Be3Ge2SiAs6 (No. 33) by HSE06 -> calculated E_gap 1.22 eV
Ti5IrO12 (No. 109) by r²SCAN+U -> calculated E_gap 0.30 eV
Zn16Sn15TeO48 (No. 1) by r²SCANh -> calculated E_gap 1.69 eV
BaSrTcO5 (Pnma) by r2SCAN -> calculated E_gap 0.00 eV
Zn16PbSn7Si8P32 (P-4) by DD-r²SCANH with spin-orbit coupling -> calculated E_gap 1.69 eV
Ca7Bi2S10 (No. 12), without spin polarization by r²SCAN+rVV10 -> calculated E_gap 0.93 eV
VBO4 (No. 82) by HSE06 -> calculated E_gap 4.55 eV
K2SnCl3F (No. 9) by r2SCAN -> calculated E_gap 4.09 eV
Mg15OsBr6Cl26 (No. 12) by HSE06 -> calculated E_gap 3.75 eV
Ba2Si (No. 225) by HSE06 -> calculated E_gap 0.39 eV
BaScON (P4/nmm) by HSE06 -> calculated E_gap 1.77 eV
ordered Mg0.5Cd0.5Se (No. 115) by HSE06 -> calculated E_gap 2.46 eV
VO(AsO4) (No. 14) by HSE06 -> calculated E_gap 3.80 eV
CsGaPo2 (No. 15) by HSE06 -> calculated E_gap 1.28 eV
LaSCl (No. 14) by HSE06 -> calculated E_gap 3.90 eV
Ca2P2O7 (No. 15) by HSE06 -> calculated E_gap 7.22 eV; vs lab value: Ca2P2O7 (phase not stated): optical gap = 8.3 eV